DFT results

AsIn6N5 (P3m1), neutral indium vacancy defect (Vac_In) (site 6 of 6), 36-atom cell, from the pure elements by PBEsol → defect formation energy 4.80 eV